| compound | symmetry | system | theory | remark | result |
|---|---|---|---|---|---|
| Cl2Cs2PdRb2Te2 | Cmcm | H in an interstitial position (H_i) | r²SCAN+rVV10, against HSE06's band edges | - | distance of the deepest charge transition level from the closer band edge 0.45 eV; defect donor level below the conduction band edge 0.67 eV; acceptor charge transition level referenced to the VBM 0.79 eV; formation energy of interstitial H⁺ with the Fermi level at the valence band maximum 1.22 eV |
| beta-GeSe2 | P21/c | As on Se's site | r²SCAN+rVV10, against HSE06's band edges | - | distance of the deepest charge transition level from the closer band edge 1.11 eV; defect donor level below the conduction band edge 1.64 eV; acceptor charge transition level referenced to the VBM 1.32 eV; classical capture barrier height in the configuration coordinate diagram 1.04 eV; acceptor-related emission peak energy 1.06 eV |
| Al2BeN4Si | I-42m | Cu in an interstitial position (Cu_i) | r²SCAN, against HSE06's band edges | - | distance of the deepest charge transition level from the closer band edge 1.32 eV |
| β-Br3Sb | - | substitutional Sn impurity at the Sb site (Sn_Sb) | r²SCAN+rVV10, against HSE06's band edges | - | distance of the deepest charge transition level from the closer band edge 1.40 eV; defect donor level below the conduction band edge 2.46 eV; dopant acceptor level above the VBM 1.40 eV |
| GaPSZn | Pmm2 | substitutional Cu impurity at the Zn site (Cu_Zn) | r²SCAN, against HSE06's band edges | - | distance of the deepest charge transition level from the closer band edge 0.70 eV; Cu acceptor ionization energy 0.70 eV |
| Ca3Sn2O7 (calcium tin oxide) | Cmc21 | substitutional Na impurity at the Ca site (Na_Ca) | r²SCAN, against HSE06's band edges | - | distance of the deepest charge transition level from the closer band edge 1.22 eV; acceptor charge transition level referenced to the VBM 1.22 eV; classical capture barrier height in the configuration coordinate diagram 0.91 eV; acceptor-related emission peak energy 2.06 eV |
| In4Sn3O12 (indium tin oxide) | P-1 | Cu in an interstitial position (Cu_i) | r²SCAN, against HSE06's band edges | - | distance of the deepest charge transition level from the closer band edge 1.27 eV |
| MgGa2SnAs4 (magnesium gallium tin arsenide) | I-42m | substitutional Ge impurity at the As site (Ge_As) | r²SCAN+rVV10, against HSE06's band edges | - | distance of the deepest charge transition level from the closer band edge 0.46 eV; acceptor charge transition level referenced to the VBM 0.46 eV; classical capture barrier height in the configuration coordinate diagram 0.16 eV; acceptor-related emission peak energy 0.42 eV |
| Sr2HfZrO6 (strontium hafnium zirconium oxide) | P21/c | vacant Sr site (Va_Sr) | r²SCAN, against HSE06's band edges | - | distance of the deepest charge transition level from the closer band edge 1.06 eV |
| Al16Br11I13P8 | P1 | substitutional Te impurity at the I site (Te_I) | r²SCAN+rVV10, against HSE06's band edges | - | distance of the deepest charge transition level from the closer band edge 1.03 eV; acceptor charge transition level referenced to the VBM 1.03 eV; classical capture barrier height in the configuration coordinate diagram 1.49 eV; acceptor-related emission peak energy 1.39 eV |
| Ag2HgSSe3Sn | Cm | H in an interstitial position (H_i) | a hydrogen-like model (on r²SCAN+rVV10's band mass) | a hydrogen-like estimate | distance of the deepest charge transition level from the closer band edge 0.01 eV; defect donor level below the conduction band edge 0.01 eV |
| zinc-blende AlAs | F-43m | substitutional Ge impurity at the As site (Ge_As) | r²SCAN+rVV10, against HSE06's band edges | - | distance of the deepest charge transition level from the closer band edge 0.63 eV; acceptor charge transition level referenced to the VBM 0.63 eV; classical capture barrier height in the configuration coordinate diagram 1.11 eV; acceptor-related emission peak energy 1.15 eV |